Simulation summary

With r2SCAN+rVV10, we obtain for Tl13Sb5O2 (P-1) (wavelength: 633, thickness: 10) a yellowness b* of -3, a chroma C* of 3, a share of sunlight that a flat surface absorbs of 39 %, a transmittance of daylight through a film 10 nm thick of 15 %, a width of the hyperbolic range of photon energy of 0.00 eV and a contrast of the reflectance between polarisations at 633 nm of 8 points.